Calculated properties

At the RPBE//rev-vdW-DF2 level, Al(C$_2$H$_5$)$_3$/Al$_3$Ta(110) (Al termination, CH$_3$ precoverage 7.2 nm⁻²) (slab area 1.4 × 10⁻¹⁴ cm² per cell) (remark: the same calculation in rev-vdW-DF2 missed its lab check on clean surfaces; it may split as it lands; the layer has a lower arrangement that the search missed) shows an adsorption energy, with more negative values meaning stronger binding of 0.42 eV.
At the PBE0-D3(BJ)/SMD//B3LYP-D4 level, the reaction of H$_3$PO$_4$ with the scandium silicate model compound Sc(OH)$_2$(H$_2$O)-OSi(OH)$_3$ to break the Sc–O bond under aqueous conditions (pathway with the entering group first bound to the metal, at 1 M etchant with 3 more explicit waters) (remark: this method missed its lab check; the metal has fewer neighbors than in many solids, so may react far more easily than its film; the metal may hold too few waters; ωB97M-V's barriers on metals are below measured ones; forms with a further bridge, which can be much lower, were left out) shows a Gibbs free energy barrier at 25 °C (largest rise from the reactants or any preceding minimum) of 47.3 kJ mol⁻¹ and a log10(k$_{Eyring}$/s⁻¹) per bond at 25 °C with 1 mol/L etchant of 4.5.
According to PBEsol on r2SCAN geometries, one impact of a neutral 25 eV Ar atom on initially bare TiN(100), after 11.2 exchanges per nm² of N for 2 O (incident along the normal, on a line that passes 1.72 Å from O 0.4 Å above the top and 1.61 Å from O 0.2 Å above the top, slab at 0 K, at the moment of the greatest force on the projectile) (remark: not checked against measurements; one trajectory, not a mean) has a potential energy V (zero for the slab at rest with the projectile far away) of 12.48 eV.
According to ωB97M-V/SMD//B3LYP-D4, the aqueous cleavage of the Si-O bond of SiF3-OSi(OH)3 (a cluster model of SiO2) by F⁻ (4 further explicit waters, etchant at 1 mol/L, associative path) (remark: this method missed its lab check) has an electronic energy of the entrance-channel complex relative to the separated-reactant asymptote of -69.3 kJ mol⁻¹, an electronic energy of the first transition state (Si-F bond formation) relative to the separated reactants of -72.6 kJ mol⁻¹, an electronic energy of the first intermediate (adduct) relative to the separated reactants of -124.7 kJ mol⁻¹, a second-transition-state electronic energy ΔE measured from the isolated reactants (Si–O bond making) of -106.0 kJ mol⁻¹, an electronic energy of the addition intermediate Int2 relative to the separated-reactant asymptote of -130.3 kJ mol⁻¹ and a ΔE(TS3) vs. separated reactants (2 H transfers) of -86.9 kJ mol⁻¹.
According to DFT (PBEsol), an ordered alloy with Zn on 1 of 16 Cu sites in Cu (space group Fm-3m) (neutral Cu15Zn cell of symmetry Im-3m) has an average lattice constant a (per host unit cell) of 3.575 angstrom.
According to DFT (PBEsol), zinc blende AlN with Ga on 16.7% of the cation sites and Lu on 16.7% of the cation sites (stress-free, one quasi-random Al32Ga8Lu8N48 cell) (remark: not checked against measurements) has a total energy difference with respect to the wurtzite phase of 48.8 meV per formula unit.
According to RPBE//rev-vdW-DF2, NO adlayer on Al-terminated NiAl(100) (slab area 1.0 × 10⁻¹⁴ cm² per cell) (remark: not checked against measurements; the surface itself rearranges; at best metastable in rev-vdW-DF2) has an integral adsorption energy per adsorbate at 11.0 nm⁻² (negative if bound) of -2.33 eV.
According to HSE06 ΔSCF, a Si atom (bonded to 2 Si at 2.36 to 2.49 Å and 1 Ge at 2.40 Å; 2.0 Å from the defect's centre; 2.1 Å into the Si0.5Ge0.5 from the interface) at a Ge vacancy (charge 0; 3.5 Å into the Si0.5Ge0.5 from the interface) in a stack of pseudomorphic Si0.5Ge0.5 on Si(001) (remark: atoms' shifts narrowly missed their lab check; one small model of the interface; the frozen core made Si's shifts 12% too large in test molecules) has a Si 2p core-level shift (CLS) from the mean binding energy inside the Si$_{0.5}$Ge$_{0.5}$ in the absence of the defect of 0.10 eV.
At the RPBE on r2SCAN geometries level, V-for-Zr substitution in amorphous Ru$_{50}$Zr$_{50}$ (averaged over the different sites) (remark: the same calculation in r2SCAN missed its lab check; a learned potential made the glass; only 1 site gave a value; sites were chosen for an easy hop of the host's atom) shows an activation energy of the vacancy hop relative to that of Zr itself (difference in barriers minus vacancy binding) of 0.34 eV.
At the HSE06 on r2SCAN+rVV10 geometries level, GaN with dual cation substitution by Be (25%) and Ge (25%) in the layered-hexagonal (h-BN-type) phase, layers held planar (fully relaxed, single Ga$_{24}$Be$_{12}$Ge$_{12}$N$_{48}$ SQS) (remark: not checked against measurements) shows a total energy difference with respect to the wurtzite phase of 460.3 meV per formula unit.
At the r2SCAN ΔSCF on r2SCAN+rVV10 geometries level, a Si atom (bonded to 4 F, and to N and Ta of the surface) of intact adsorbed SiF4 on clean, distorted cubic TaN(100) surface (adsorption density 0.65 nm⁻²) (remark: its lab check passed, but had no case like this; the thin slab distorts; the surface is metastable, as it has a lower form; partly dissociated, with a bond stretched by over 18%; the slab is probably too thin, so it may be 0.4 eV off) shows a Si 2p3/2 core-level binding energy (CLBE, Fermi-level reference, aligned to one measured peak) of 102.65 eV.
According to DFT (PBEsol), the band of the antisymmetric Si-Cl stretch of Cl bonded to Si (mixed with the skeletal bend at Si bonded to three Cl and O; 3 modes per cell) at the reacting site after the step Hf-O-H* + SiCl4 → Hf-O-SiCl3* + HCl (earlier: HfCl4 binds at O-H and loses Cl as HCl, then H2O replaces the grafted group's Cl with OH, releasing HCl (three times)) on hydroxylated α-cristobalite SiO$_2$(101) (single silanols, 4.9 OH/nm²) (computational cell 1.6 nm² in area) (remark: not checked against measurements; another conformer than in r2SCAN+rVV10; a dipole slope is far from the other methods'; the product may have lower forms) has an I$_{IR}$ per cell (E ⊥ surface) of 110 km/mol.
At the DFT (LDA) level, polar orthorhombic (Pca21) HfO2 with La on 6.25% of the cation sites and Nb on 6.25% of the cation sites ((001) film at +2% biaxial strain, one quasi-random Hf28La2Nb2O64 cell, uniform polarization reversal with oxygen crossing the cation planes, through Pbcm) (remark: the same calculation in r2SCAN+rVV10 missed its lab check; real films switch at far lower fields) shows an intrinsic coercive field from the maximum slope of the switching path, forward of 16.3 MV/cm and a backward-switching intrinsic E$_c$, from the steepest gradient of the energy–polarization path of 16.3 MV/cm.
At the LDA + Kubo-Greenwood on PBEsol geometries level, randomly placed S atoms on Al sites in CuAl2 (space group I4/mcm) (6.2 per 100 lattice sites, or 9% of the Al sites, atoms at rest, averaged over directions) (remark: many defects may have changed form on relaxing) shows a ρ$_{res}$ of 54.0 μΩ-cm and a residual resistivity per unit defect concentration of 8.7 μΩ cm per % of sites.
According to harmonic transition-state theory on rev-vdW-DF2, the reaction Ir(C2H4)2(Cp)* → Ir(cyclo[CCHCHCHCH])(C2H4)2* + H* on Ir(211) precovered with 1.6 (Cp) per nm² (slab area 1.82 × 10⁻¹⁴ cm² per cell) (remark: this method missed its lab check on clean surfaces' barriers; may be too fast, as any rise to the separated fragments isn't counted) has a log10 γ (reaction probability per gas-phase collision with the surface, no blocking by the layer, 300 °C) of 0.0.
At the DFT (r2SCAN) level, Sb on P's site in InAlP2 (space group P-4m2) shows an unpaired-spin count for q = +1 of 1, an unpaired-spin count for q = 0 of 0.0 and a m$_{loc}$(Sb), q = +1, PAW-sphere projection of 0.17 μ_B.
According to r2SCAN+rVV10, tetragonal (P42/nmc) Hf0.25Zr0.75O2 with Ba on 3.12% of the cation sites and compensating vacancies on 1.56% of the O sites (stress-free, one quasi-random Zr24Hf7BaO63 cell) (remark: not checked against measurements; the tetragonal cell is distorted, and is tetragonal only on average) has a bulk modulus (Voigt–Reuss–Hill average) of 158 GPa and a Hill-averaged shear modulus of 49 GPa.
According to r2SCAN ΔSCF on r2SCAN+rVV10 geometries, a Cl atom (bonded to 3 Ru of the surface) of the adsorbed product of the step TaCl5 → TaCl4* + Cl* on bare Ru(0001) (coverage 0.99 per nm²) (remark: not checked against measurements; the product may have lower forms) has a ΔE$_B$(Cl 2p3/2) + Φ(adsorbate-free surface), relative to the average over 5 Cl bonded to Ta in gaseous TaCl$_5$ of -2.09 eV, an initial-state part of the Cl 2p3/2 shift (relative to Cl bonded to Ta in gaseous TaCl5, a mean over 5 such atoms, after adding the adsorbate-free surface's work function) of 0.63 eV and a final-state (screening) part of the Cl 2p3/2 shift (relative to Cl bonded to Ta in gaseous TaCl5, a mean over 5 such atoms, after adding the adsorbate-free surface's work function) of -2.72 eV.
At the r2SCAN+rVV10 level, an unsupported (0001) nanosheet of 7 cation layers taken from the wurtzite polymorph of ZnO (P6_3mc) (2×2 cell, 2 pairs of OH⁻ (+ face) and H⁺ (− face), 1 Zn → Mg per 36 Å² cell, dopants mid-film in the middle layers) (remark: not checked against measurements) shows a mean change on doping in the bond vectors of cation layer 7, counted from the polarization's positive face of 0.00 angstrom.
According to dielectric-dependent range-separated hybrid r2SCAN, tantalum atom replacing hafnium in a free-standing 1T-HfS$_2$ monolayer (remark: depends on the cell's size; such values missed their lab check) has a charge-state transition level (0/−) referenced to the VBM of 2.47 eV, a charge-state transition level (0/−) under the CBM of 0.59 eV and a vacuum-referenced (0/-1) charge transition level of -5.03 eV.
At the r2SCAN ΔSCF level, a Zn atom (neighbours O at 2.00, 2.05, 2.06 and 2.09 Å; H at 1.70 Å; nearest metal Ga at 3.07 Å; 1.7 Å from the defect) at interstitial H (charge -1; as H on metal; nearest metals Zn at 1.7 Å, Zn at 1.8 Å, Ga at 3.1 Å, Zn at 3.1 Å and Ga at 3.2 Å) in amorphous In-Ga-Zn oxide (In:Ga:Zn = 3:2:1) (remark: not checked against measurements; a learned potential made the glass; usually not the lowest form at this charge; without the cell's charged background, about 0.2 eV higher per unit of positive charge) shows a XPS chemical shift ΔE$_b$ of the Zn 2p level relative to its mean in the defect-free film of -0.39 eV.
At the r2SCAN+rVV10 level, m-phase (P21/c) HfO$_2$ containing 12.5 at.% La on a cation basis and compensating V_O on 3.12% of the O sites, with La successively filling adjacent cation planes parallel to (001) of the polar phase (variable-cell relaxation to zero stress, Hf$_{28}$La$_4$O$_{62}$ supercell) (remark: not checked against measurements; the polar phase is strongly distorted) shows a total energy difference with respect to the polar Pca2_1 polymorph of 5.1 meV per formula unit.
At the DLPNO-CCSD(T)/CBS//B3LYP-D4 plus ωB97M-V/SMD solvation level, H$_3$O⁺-promoted acid hydrolysis of the Si-F bond of the halogen-etched Si model cluster Si(SiH$_3$)$_3$-F in water (explicit solvation by 2 extra waters, 1 molar etchant, direct channel, not via an adduct) (remark: this method missed its lab check; the change with temperature is unreliable; probably too high, as the hydronium must stay beside the bond) shows a log10(k$_{Eyring}$/s⁻¹) per bond at 80 °C with 1 mol/L etchant of -1.7 and a log10(k$_{Eyring}$/s⁻¹) per bond at 160 °C with 1 mol/L etchant of -0.6.
At the r2SCAN ΔSCF on r2SCAN+rVV10 geometries level, an N atom (in C8H24N4Ta; bonded to 2 C and Ta, and to Hf of the surface) of the adsorbed product of the step O-H* + Ta(NMe2)5 → O-Ta(NMe2)4* + HNMe2 on OH-terminated m-HfO$_2$(-111) (terminal OH: 2.3 nm⁻², bridging OH: 2.3 nm⁻²) (adsorption density 0.76 nm⁻²) (remark: its lab check passed, but had no case like this; the product may have lower forms) shows a BE(N 1s) relative to E$_{vac}$ of the surface prior to adsorption (single-line experimental calibration) of 402.80 eV.
According to DFT (r2SCAN), a Zn atom (with a share of the trapped electrons; neighbours O at 1.93, 2.02 and 2.17 Å; nearest metal Zn at 2.43 Å; 1.61 Å from the defect) at an O vacancy with one H 2.6 Å away (charge -1; as H on metal; the missing O was bonded to 4 Zn; the metals nearest to the vacant site are Zn at 1.5 Å, Zn at 1.6 Å, Zn at 1.8 Å, Zn at 2.1 Å and Zn at 3.5 Å) in amorphous GaZnO_x (Ga/Zn = 1/2) (remark: a learned potential made the glass; metals trap two of the electrons, and in HSE06 such forms are almost never as stable as charge +1) has a number of s electrons gained within the atom's sphere on introducing the defect of 0.07.
According to HSE06 on r2SCAN geometries, Ge-doped AlP (F-43m, 7.6×10²⁰ cm⁻³, 3.12% of P sites substituted) (neutral dopants in a periodic supercell, lattice constants fixed at the undoped r2SCAN values, -43m site symmetry, without SOC) (remark: not checked against measurements; another form is close in energy, and other methods may prefer it; its carriers are neither clearly free nor bound; the valence band edge is ill-defined) has a theoretical mean energy of the lowest minority-spin Ge p level in the gap (above the valence band edge) of 0.080 eV, a theoretical bottom of the lowest minority-spin Ge p level in the gap (above the valence band edge) of 0.08 eV, a theoretical top of the lowest minority-spin Ge p level in the gap (above the valence band edge) of 0.080 eV, a filling of the lowest minority-spin Ge p level in the gap of 100 % and a share on Ge of the lowest minority-spin Ge p level in the gap of 36 %.
According to DFT (r2SCAN), an In atom (bonded to 4 O at 2.01 to 2.17 Å) in amorphous In-Ga-Zn oxide (In:Ga:Zn = 1:1:4) (defect-free, quenched sample 6) (remark: such values missed their lab check, which had only other elements; a learned potential made the glass) has a quadrupole coupling constant C_Q of ¹¹⁵In of 280 MHz and an asymmetry parameter of the nuclear quadrupole interaction of 0.42.
According to hybrid DFT (HSE06), Ga on Al's site next to a vacancy of N in wurtzite AlN (space group P63mc) (charge -2, spin 1/2, about Cs symmetry, nucleus: Al with 4 N at 1.88 to 1.91 Å, 3.32 Å from the atom with the most spin, mean of 2 alike) has a ²⁷Al quadrupolar coupling constant of -3.08 MHz, a nuclear quadrupole coupling asymmetry η of 0.71, a Voronoi spin population of the atom of 0.006 electrons, a s-orbital spin population in the atom's PAW sphere of 0.002 electrons and a p-orbital spin population in the atom's PAW sphere of 0.002 electrons.
According to RPBE on r2SCAN geometries, one impact of a neutral 50 eV Ar atom on Mo(110), with half a layer of O in threefold hollows (2×1) (incident along the normal, aimed at a point 0.1 Å from the highest atom, which is O, on a line that passes 0.10 Å from O 1.1 Å above the top and 1.65 Å from Mo at the top, slab at 0 K, at the moment of the greatest force on the projectile) (remark: not checked against measurements; one trajectory, not a mean) has a potential energy V (zero for the slab at rest with the projectile far away) of 20.54 eV.
According to LAK on r2SCAN geometries, an O atom (bonded to 3 In; 3.63 Å from the defect) at interstitial H (charge -1; as a hydroxyl; nearest metals Ga at 2.5 Å, In at 2.7 Å, Ga at 3.1 Å, In at 3.2 Å and Ga at 3.2 Å) in amorphous InGaO_x (In/Ga = 1/2) (remark: such values missed their lab check; a learned potential made the glass; the structure isn't a minimum in HSE06; metals trap two of the electrons, and in HSE06 such forms are almost never as stable as charge +1; includes a lasting rearrangement of the glass) has a ¹⁷O C_Q of 4.15 MHz.
At the PBE0-D3(BJ)/SMD//B3LYP-D4 level, the oxidation of the Si-Si bond of SiF$_2$-Si by H$_2$O$_2$ with HF in water, on an edge of a ten-atom silicon cage capped with H as on a (100) face (cluster model) (+3 explicit H2O, [preassociated etchant] = 1 M, stepwise oxidation) (remark: this method missed its lab check; in ωB97M-V/SMD it lies below a neighboring minimum, so is no barrier from that side) shows an activation free energy ΔG‡ from the isolated reactants to TS1 at 25 °C (H transfer with formation of the Si-O bond) of 42.1 kJ mol⁻¹.
According to hybrid DFT (HSE06), a near-interface V_Si in the HfO$_2$/SiO$_2$/Si(001) gate stack (interface 1: upper (001) face of Si next to SiO$_2$, distance into Si: 7.2 Å, site coordination: 4 Si) (remark: one site in one model; a nearby site is lower; a lower state of another sort isn't counted; the defect moves or rebonds away from this site; this method missed its lab check; includes rebonding) has a vertical (Franck–Condon) transition level from charge state 0 to -1, above E$_V$ of Si of 0.99 eV, a relaxation energy after the vertical transition from charge 0 to -1 of 0.47 eV, a vertical (Franck–Condon) transition level from charge state -1 to 0, above E$_V$ of Si of 0.34 eV, a relaxation energy after the vertical transition from charge -1 to 0 of 0.18 eV and a ΔQ (0/-1) of 10.0 amu^½ Å.